Computed values

Compound; Symmetry; Case; Functional; Remark; Result
trigonal VW3Se3Te5; P3m1; -; r²SCAN; -; "density of states within about 0.4 eV of the Fermi energy 0.124 states/eV per atom; spin polarisation in the vicinity of the Fermi level 22.45 %; highest spin magnetic moment among all atomic sites 1.190 Bohr magnetons"
tetragonal AgRaSF; P4/nmm; -; HSE; -; average electron effective mass 0.30 m_0
monoclinic Sn2Au5Cu5; P2; at a pressure of 2.5 GPa; r²SCAN; -; volume per atom 15.6 Å^3/atom
LaLiF4; P4/mmm; -; PET-MAD-S 1.6 (machine-learned potential); without LO-TO splitting; maximum zone-center phonon frequency (no LO-TO splitting) 403 cm^-1
rhombohedral SnCd3Se2Te2; R3m; -; PET-MAD-S 1.6 (machine-learned potential); -; lowest ω_opt(Γ) (< 0 if imaginary) 32.72 cm^-1
hexagonal InFe3; P63/mmc; -; r²SCAN; -; "mass per unit volume 8.300 g/cm3; average nearest-neighbor distance 2.536 Å; cell length a 5.496 Å; c-axis lattice parameter 4.319 Å; average distance from the In site to its 12 nearest neighbors 2.766 Å"
tetragonal SnPbO3; I4/mcm; (001) in-plane biaxial strain of +1.5%, no out-of-plane cell relaxation; PET-MAD-S 1.6 (machine-learned potential); -; "strain-induced change in total energy 6.419 meV atom⁻¹; mean in-plane normal stress in the tension-positive convention 4.890 GPa"
orthorhombic IrB; Cmcm; -1.5% biaxial strain parallel to (010); WC; -; density of states within about 0.2 eV of the Fermi energy 0.144 states/eV per atom
hexagonal V3Nb2N5; P-6m2; -; GGA-PBEsol; -; density of states within about 0.2 eV of the Fermi energy 0.174 states/eV per atom
monoclinic NbCuO3; C2/m; +1.5% [001] uniaxial strain; r²SCAN; -; "longest Cu–X distance (X = first-shell neighbor) 1.872 Å; avg. transverse strain εT -0.166 %"
tetragonal RhYC; P42/mmc; -; GGA-PBEsol; -; "density of states within about 0.2 eV of the Fermi energy 0.470 states/eV per atom; GH 63.47 GPa; Young's modulus (Voigt–Reuss–Hill average) 166.9 GPa; elastic tensor component C11 417.5 GPa; elastic tensor component C12 87.65 GPa; elastic tensor component C13 73.78 GPa"
monoclinic FeY2C2; C2/m; +1.5% biaxial strain parallel to (001); PBEsol+DMFT; -; "maximum long-time d-shell magnetic moment in the paramagnetic phase 0.644 Bohr magnetons; largest unscreened (instantaneous) d-shell local moment 1.832 Bohr magnetons; quasiparticle mass renormalization 1.737"